Calculated properties

- zinc blende MgSe, -0.75% (110) biaxial strain: r2SCAN E(ε) − E(0) 0.795 meV per atom, direction-averaged in-plane stress σip (positive for tension) -0.629 GPa
- CsSiS3 (P-1), -0.75% uniaxial strain along [100]: PET-OMat-S (machine-learned potential) E(ε) − E(0) 0.347 meV per atom, axial stress under uniaxial loading (tensile positive) -0.508 GPa
- InAl3Sb2As2 (Cm, monoclinic), +0.8% (010) biaxial strain: r2SCAN+D4 E(ε) − E(0) 1.367 meV per atom, direction-averaged in-plane stress σip (positive for tension) 1.004 GPa
- Mg2RuGa3 (R-3m, rhombohedral), -3% (0001) biaxial strain, out-of-plane dimension fixed: SevenNet-l3i5 (machine-learned potential) E(ε) − E(0) 20.34 meV per atom, direction-averaged in-plane stress σip (positive for tension) -7.010 GPa
- NbRh3 (Pm-3m), -2% biaxial strain in the (111) plane: PET-OMat-S (machine-learned potential) E(ε) − E(0) 21.09 meV per atom, direction-averaged in-plane stress σip (positive for tension) -11.96 GPa
- CaWO4 (I41/a), +3% uniaxial strain along [001]: r2SCAN E(ε) − E(0) 3.836 meV per atom, axial stress under uniaxial loading (tensile positive) 3.070 GPa
- InGaSe2 (P3m1, trigonal), +4.5% shear deformation between [11-20] and [0001]: PET-OMat-S+D3(BJ) (machine-learned potential) E(ε) − E(0) 1.559 meV per atom, τ 0.379 GPa
- trirutile ZnTa2O6, uniaxial strain ε = +3% along [001]: r2SCAN E(ε) − E(0) 8.785 meV per atom, axial stress under uniaxial loading (tensile positive) 8.091 GPa